Computed values

Formula	Space group	Case	Theory	Remark	Result
the reaction CH2CCH* → CH2C* + CH* on Al/Rh-terminated RhAl(110)	-	-	rev-vdW-DF2	this method missed its lab check	reaction barrier measured from the adsorbed reactant 1.76 eV
polar orthorhombic (Pca21) ZrO2 with La on 12.5% of the cation sites and F on 6.25% of the anion sites	-	stress-free, one quasi-random Zr28La4O60F4 cell	HSE06 on r2SCAN+rVV10 geometries	not checked against measurements	calculated electronic band gap (counting any defect levels) 5.45 eV
Mo(110), with half a layer of O in threefold hollows (2×1)	-	surface O atom (bonded to 3 Mo, and to Al of the adsorbate; 0.2 Å above the adsorbate-free surface's top heavy atom) beside intact adsorbed AlCl3, coverage 0.89 per nm²	RPBE ΔSCF on r2SCAN+rVV10 geometries	its lab check passed, but had no case like this; at best metastable, as a reacted form is lower	O 1s XPS peak position on a Fermi-referenced binding-energy scale calibrated with one measured line 531.07 eV
AlN	-	defect pair of an interstitial hydrogen atom and a substitutional carbon impurity at the nitrogen site (H_i–C_N), charge -1, spin 1/2, about Cs symmetry, nucleus: C with 1 H at 1.76 Å and 4 Al at 1.91 to 1.96 Å, part of the defect, 1.76 Å from the atom with the most spin	r2SCAN on HSE06 geometries	this charge is never the stable one; in a test radical the isotropic part was over 25% off the all-electron value	isotropic ¹³C hyperfine coupling constant 123 MHz; b(¹³C) (where A∥ = a + 2b) 23.7 MHz
gaseous LaHCl	-	name: chlorohydridolanthanum	ωB97M-V//ωB97X-D3(BJ)	not checked against measurements	ionization energy (adiabatic) 5.71 eV
added Al atom in hydrogenated amorphous silicon carbide with 42% H (SiC:H)	-	total charge 0, sample mean over the set of cells	HSE06 on r2SCAN geometries	not checked against measurements; the glass is a bond-switching model	energy barrier to migrate 10 Å from the most stable site 2.92 eV
gas-phase reaction CH2CCH2 → CH2CCH + H	-	-	RPBE//PBE0-D3(BJ)	-	enthalpy of reaction at 298 K 361.1 kJ mol⁻¹
TiAl	P4/mmm	free-standing [100] NW (diameter 0.45 nm), indices of the four-atom cell, 4 atoms per repeat, as Al2Ti2, 300 K, current along the wire	r2SCAN	not checked against measurements; magnetic here, unlike the bulk, perhaps spuriously	ballistic conductance for a Fermi level shift of -0.2 eV 1.01 G₀; ballistic conductance for a Fermi level shift of -0.1 eV 1.02 G₀; ballistic conductance for a Fermi level shift of +0.1 eV 1.01 G₀; ballistic conductance for a Fermi level shift of +0.2 eV 1.06 G₀
pristine (111) facet of Cu	-	ordered monolayer of the thiol C6HF5S (R-SH → RS* + ½ H2, R = pentafluorophenyl), grafting density 3.64 molecules/nm², 2 per simulation cell	rev-vdW-DF2	this kind of calculation missed its lab check; without the metal adatoms that real thiolates bind; such tilts were far too large	average angle between the molecular tails and the surface normal 38 deg
a-Si3N4 (4.3 NH2/nm², 4.3 NH/nm²) vs. a-SiO2 (4.1 OH/nm²)	-	initial uptake of MoCl5 after the inhibitor bis(dimethylamino)dimethylsilane (100 Pa; a full layer wherever it stays), gas-phase precursor at a pressure of 10 Pa	transition-state theory on r2SCAN+rVV10 (no better than guessing on published processes)	this method missed its lab check on sticking probabilities; first steps on ideal surfaces, not a film's selectivity; one patch of a glass that a learned potential made; the slab has a lower form; this approach missed its lab check on selectivity	log10[uptake rate on Si3N4 / uptake rate on SiO2] at 250 °C 6.8
a-HfO2 (6.7 OH/nm²)	-	reaction O-H* + HfCp2Cl2 → O-Hf(C5H5)2Cl* + HCl (HfCp2Cl2 = dichlorobis(cyclopentadienyl)hafnium) at a full inhibitor layer of bis(dimethylamino)dimethylsilane (bound by SiMe2(NMe2)2 + H* → SiC4H12N* + C2H7N; 1.7 per nm²), less one molecule per cell,, 1.19 nm² supercell	r2SCAN+rVV10	not checked against measurements; from a constrained structure, not a true saddle; one patch of a glass that a learned potential made	transition-state energy referenced to the reactants at infinite separation 0.14 eV; activation energy Ea referenced to the adsorbed state 1.45 eV; ETS(inhibited) − ETS(uninhibited), each at its best site 0.70 eV
wurtzite AlN co-doped with Mg (8.33% of cation sites) and Hf (8.33% of cation sites)	-	stress-free, Al40Mg4Hf4N48 SQS supercell, one configuration	r2SCAN+rVV10	-	mean Z*⊥(Al), perpendicular to c 2.56 e; average Born effective charge of Al along the c axis 2.72 e; mean Z*⊥(Mg), perpendicular to c 1.83 e; average Born effective charge of Mg along the c axis 2.05 e; mean Z*⊥(Hf), perpendicular to c 3.51 e; average Born effective charge of Hf along the c axis 4.02 e
SiMe3Cl adsorbed on Ru(0001), with a quarter layer of O in hcp hollows (2×2)	-	associative (non-dissociative) adsorption at 0.99 nm⁻²	r2SCAN+rVV10	at best metastable, as a reacted form is lower in r2SCAN+rVV10	shortest adsorbate–surface Cl–Ru distance 2.54 Å; largest Si-Cl bond length change, adsorbed minus free molecule 0.067 Å
cyclo[CCHCHCHCHCH] adsorbate on the Si-terminated (112) facet of tetragonal MoSi2	-	-	r2SCAN+rVV10//rev-vdW-DF2	the same calculation in rev-vdW-DF2 missed its lab check	formation energy ΔEf with respect to gaseous CH4 and H2 6.53 eV
bare, unpassivated (0001) surface of the α polymorph of Al2O3	-	O atom (in C3H5O2; bonded to C; accepting an H bond from O) of reacted EtCOOH (split into C3H5O2 (on Al) and H (on O)), surface coverage 0.73 nm⁻²	PBEsol ΔSCF on r2SCAN+rVV10 geometries	not checked against measurements; other products may be lower	core-level O 1s binding-energy shift (relative to O bonded to C in gaseous EtCOOH) -1.04 eV
gas-phase dissociation PdCp⁺ → Pd + Cp⁺	-	-	ωB97M-V//ωB97X-D3(BJ)	not checked against measurements	0 K dissociation energy 3.05 eV
gaseous Zr(MeCp)2Me(OMe)⁻	-	doublet, anion of: methoxo(methyl)bis(methylcyclopentadienyl)zirconium	ωB97X-D3(BJ)	the ion is at best metastable	min. Zr-C distance (centre to ligand) 2.356 Å; center-to-ligand d_max(Zr–C) 2.608 Å; R_Zr–O 2.101 Å; smallest C-Zr-MeCp angle 104 degrees; largest C-Zr-MeCp angle 107 degrees; bond angle ∠(C–Zr–O) 87 deg
first intermediate in the aqueous cleavage of the W-O bond of WO2(OH)-OWO2OH (a cluster model of WO3) by H2O2 (keeping its O-O bond)	-	3 further explicit waters, etchant at 1 mol/L, a path on which the metal first binds the new group; at this point: with the bond whole and a new group other than water on the metal	ωB97M-V/SMD//B3LYP-D4	-	Wiberg bond index of the W–O bond to the leaving group 0.61; intrinsic atomic orbital (IAO) charge on the W center 2.05 e; partial charge on the leaving oxygen from intrinsic atomic orbital analysis -0.80 e
SiO2/4H-SiC (polar faces, model 4)	-	regular C-C bond with added H (charge 0; spin moment 1 μB; 1.0 Å into the 4H-SiC from the interface at the Si face (0001) of 4H-SiC; nearest its centre are C at 0.7 Å, C at 1.2 Å and H at 1.3 Å) in a stack	PBEsol on HSE06 geometries	atoms' shifts narrowly missed their lab check; one small model of the interface; the passivant doesn't stay bonded at the defect; the named bond stays whole, and another breaks	change in Si 2p binding energy on introducing the defect (initial-state model, single atom, higher in value of 2 kinds of site 3.2 Å from the defect centre) -0.10 eV; initial-state Si 2p binding energy shift due to the defect, for a single atom 3.4 Å from the defect centre 0.10 eV; initial-state C 1s binding energy shift due to the defect, for a single atom 3.4 Å from the defect centre -0.04 eV; initial-state O 1s binding energy shift due to the defect, for a single atom 3.5 Å from the defect centre 0.00 eV; initial-state Si 2p binding energy shift due to the defect, for a single atom 3.6 Å from the defect centre -0.27 eV; initial-state O 1s binding energy shift due to the defect, for a single atom 3.6 Å from the defect centre -0.04 eV
glassy InGaZnO4	-	O atom (bonded to 1 In, 1 Ga and 2 Zn; 2.85 Å from the defect) at an O vacancy (charge 0; the missing O was bonded to 2 Ga and 1 Zn; nearest metals Ga at 1.4 Å, Ga at 1.5 Å, Zn at 2.8 Å, In at 2.9 Å and In at 3.4 Å)	LAK on r2SCAN geometries	such values missed their lab check; a learned potential made the glass; includes a lasting rearrangement of the glass	¹⁷O quadrupole coupling constant (C_Q) -2.37 MHz
aqueous conversion of [Zn(HS)(H2O)4]⁺ (distorted trigonal bipyramidal, singlet) to [Zn(HS)(H2O)3]⁺ (tetrahedral, singlet)	-	balanced by liquid water; ligand, in any protonation state: sulfide	ωB97M-V/SMD//B3LYP-D4 with no outer waters	not checked against measurements	standard-state Gibbs free energy change (25 °C) 0.1 kJ mol⁻¹
clean (001) face of TiSi2 in the C54 structure	-	surface Ti atom (bonded to 8 Si, and to O of the adsorbate; level with the adsorbate-free surface's top heavy atom) beside intact adsorbed H2O2, surface coverage 0.64 nm⁻²	RPBE ΔSCF on r2SCAN+rVV10 geometries	its lab check passed, but had no case like this; the thin slab distorts; the surface is metastable, as it has a lower form; its calibration, in a metal, may not carry over; at best metastable, as a reacted form is lower	Ti 2p3/2 XPS peak position on a Fermi-referenced binding-energy scale calibrated with one measured line 453.96 eV
perovskite compound GdScO3	-	Pnma phase, (001) film biaxially strained by 0%, pseudocubic setting with a ≤ b	PBEsol	the same calculation in r2SCAN+rVV10 missed its lab check; functionals give different space groups; r2SCAN+rVV10 missed a lab check of how strain shifts anatase's soft mode	soft phonon frequency for polarization along a 168 cm⁻¹; ω_soft (E ∥ b) 127 cm⁻¹; polar soft-mode frequency ωSM along c 168 cm⁻¹; proportion of the ionic dielectric response along a arising from the soft phonon 0.27; ratio of the soft-mode dielectric strength to the ionic permittivity along b 0.61; fraction of the c-axis ionic permittivity due to the soft mode 0.28
zinc-blende GeSi	F-43m	Ta on Ge's site	DD-RSH-CAM	-	closest tantalum–silicon distance, charge state +1 2.46 Å; tantalum displacement from the lattice site in the +1 charge state 0.83 Å; closest tantalum–silicon distance, charge state 0 2.46 Å; tantalum displacement from the lattice site in the 0 charge state 0.20 Å; closest tantalum–silicon distance, charge state -1 2.45 Å; tantalum displacement from the lattice site in the -1 charge state 0.08 Å
coherent epitaxial Al film on Nb(110)	-	-	RPBE	the same calculation in r2SCAN+rVV10 missed its lab check on wetting	film growth energy per atom for ML 1 with unstrained bulk metal as the reference (negative sign = wetting) -0.64 eV; film growth energy per atom for monolayer 2, referenced to the relaxed bulk metal -0.08 eV; film growth energy per atom for monolayer 3, referenced to the relaxed bulk metal 0.04 eV; energy per unit area to cover the bare substrate with one monolayer taken from the bulk metal -1.32 J m-2; Eb per atom at 1 ML vs. free atoms (positive = bound) 3.80 eV; energy per atom to bury the first monolayer beneath the top substrate layer 0.47 eV
wurtzite GaN with Ca on 8.33% of the cation sites and Ti on 8.33% of the cation sites	-	stress-free, one quasi-random Ga40Ca4Ti4N48 cell	PBEsol	the same calculation in r2SCAN+rVV10 missed its lab check	basal-plane high-frequency permittivity ε∞,11, 3 ∥ c 6.30; out-of-plane optical dielectric constant (parallel to c) 6.58
Hf(NCO)2⁺ + NCO⁻ channel in the electron-impact ion-pair dissociation of gas-phase Hf(NCO)3	-	-	B2GP-PLYP-D3(BJ)//ωB97X-D3(BJ)	not checked against measurements	thermochemical threshold at 0 K 8.92 eV
unsupported 6-cation-layer slab model of the brookite TiO2 (100) surface	-	Miller indices based on a 9.2 × 5.4 × 5.1 Å unit cell, replacement of 3 O with 2 N, 1 such per 28 Å² cell on each surface	r2SCAN+rVV10	not checked against measurements; the k-mesh can miss a band edge	mean IE of the two faces 6.48 eV; electron affinity E_vac − EC (avg. of both sides) 4.13 eV; calculated electronic band gap (counting any surface states) 2.35 eV
2H-WSe2 (P63/mmc) with Nb on 2% of the W sites (3.2×10²⁰ cm⁻³)	-	bulk layered crystal, periodic array of neutral dopants, at the undoped r2SCAN+rVV10 lattice, no spin-orbit coupling	LAK on r2SCAN+rVV10 geometries	the same calculation in HSE06 missed its lab check	Drude optical mass parallel to c for the rigid valence bands of the undoped host with the same number of holes 0.886 m_e; hole optical effective mass perpendicular to c from the rigid bands of the pristine host at equal carrier density 0.801 m_e
aqueous oxidation of the Si-H bond of Si(OSiH3)(SiH3)(OH)-H (a cluster model of silicon with oxygen) by H2O2	-	multistep oxidation in 1 M etchant with 3 extra explicit solvent waters	ωB97M-V/C-PCM//B3LYP-D4	this method missed its lab check; the change with temperature is unreliable	log10 of the per-bond transition state theory rate in s⁻¹ at 80 °C in 1 M etchant -7.0
4H-SiC	P6_3mc	defect pair of a silicon vacancy defect and a substitutional oxygen impurity at the carbon site (Vac_Si–O_C), 4H polytype, C(h) and Si(k) sites, q = -1, S = 1/2, ~C1	HSE06	-	total spin-up minus spin-down population of the C atoms 0.94 electrons; total spin-up minus spin-down population of the O atoms 0.00 electrons; total spin-up minus spin-down population of the Si atoms 0.05 electrons
Pt(111) with one Pt atom 2.3 Å below the surface replaced by O	-	O displaced from the lattice site after relaxation	BEEF-vdW on rescaled rev-vdW-DF2 geometries	the same calculation in rev-vdW-DF2 missed its lab check on pure metals; metastable, as the impurity lies over 1 eV lower away from the site	substitution energy of O for Pt (O referenced to gas-phase H2O minus H2, Pt to solid Pt) 3.35 eV; segregation energy E_seg with respect to the same type of site at a depth of 4.6 Å (negative if this site is favoured) -0.10 eV